We ran RPBE ΔSCF on r2SCAN+rVV10 geometries on a C atom (in C10H9Co2O4; bonded to C, and to 3 Ir of the surface) of reacted dicobalt hexacarbonyl tert-butylacetylene (split into C10H9Co2O4 (on Ir), 2 × CO (on Ir) and H (on Ir)) on bare Ir(111) (coverage 0.63 per nm²) (remark: its lab check passed, but had no case like this; other products may be lower) and found that its C 1s binding energy (referenced to the Fermi level, calibrated to one measured line) is 284.18 eV.
We ran rev-vdW-DF2 on the reaction Ru(CH2CHCHCH2)(PhEt)* → Ru(PhEt)* + CH2CHCHCH2* on Ru(0001) (PhEt: ethylbenzene) (remark: this method missed its lab check; a bond is so stretched that an adsorbate may be little more than its pieces; DFT didn't follow the whole path) and found that its barrier height from the adsorbed reactant to the transition state is 0.65 eV.
When gaseous Zn(allyl) (name: (allyl)zinc) is calculated with G0W0@ωB97X-D3(BJ)//ωB97X-D3(BJ) (remark: not checked against measurements), the binding energy of occupied level 13 counted down from the HOMO, degenerate levels counted once is 18.4 eV, the binding energy of occupied level 14 counted down from the HOMO, degenerate levels counted once is 21.6 eV and the binding energy of occupied level 15 counted down from the HOMO, degenerate levels counted once is 24.7 eV.
We ran r2SCAN + one-dimensional multiphonon theory with HSE06 coupling on titanium-site chromium in tetragonal SrTiO3 (total spin moment of 0 μB in the +2 charge state and 1 μB in the +1 charge state) (remark: the same atoms are lower as another defect; depends on the cell's size; may include a distortion of the host itself; from an extrapolated curve; other routes probably dominate; such values missed their lab check badly, and real capture can be far faster) and found that its σ_n(T = 300 K) for direct multiphonon capture of an electron at a defect of charge +2 is 5.6e-21 cm².
When aqueous-phase silicon–oxygen bond scission by H3PO4 in silicon oxynitride modeled as the SiF3-OSi(NH2)3 cluster (3 extra explicit H2O, [etchant] = 1 M, associative pathway) is calculated with PBE0-D3(BJ)/SMD//B3LYP-D4 (remark: this method missed its lab check; the change with temperature is unreliable), the log10 of the per-bond transition state theory rate in s⁻¹ at 80 °C in 1 M etchant is 8.8 and the log10 of the per-bond transition state theory rate in s⁻¹ at 160 °C in 1 M etchant is 9.6.
We ran DFT-HSE06 on zirconium-site germanium adjacent to oxygen-site carbon in m-ZrO2 (charge -1, spin 1/2, on the O site with 4 Zr at a mean 2.21 Å, about C1 symmetry, nucleus: Zr with 6 O at 2.02 to 2.34 Å and 1 C at 2.32 Å, 2.32 Å from the atom with the most spin) (remark: this charge is never the stable one; the isotropic part lacks core polarization) and found that its anisotropic component (A∥ − A_iso)/2 of the ⁹¹Zr hyperfine tensor is -3.85 MHz.
We ran r2SCAN-D4//ωB97X-D3(BJ) on the post-reaction adduct of the gas-phase exchange reaction ScBr3 + Al(N(CH3)2)3 → Sc(N(CH3)2)Br2 + Al(N(CH3)2)2Br (S = 0) (remark: not checked against measurements) and found that its 298 K enthalpy referenced to the isolated reactants is -245.8 kJ mol⁻¹.
When the Ca5Hf4O13 member of the Ruddlesden-Popper homologous series (fully relaxed) is calculated with DFT-PBEsol (remark: not checked against measurements), the total energy minus that of 4 perovskite CaHfO3 + 1 rock-salt CaO is 214.3 meV per formula unit.